First-principles data

HSE06 gives KP (100) in P2_12_12_1 (t_film = 6.0 Å) an ionization potential of 2.95 eV.
PBEsol predicts that CsNa2H2F (010) in Immm (t_film = 9.2 Å) has an ionization potential of 3.90 eV.